## V3B2 contact on diamond (111)
r2SCAN results
interface energy: 4.28 J/m²

## IrSi contact on Si (001), with segregated Au
r2SCAN results
interface energy: 1.16 J/m²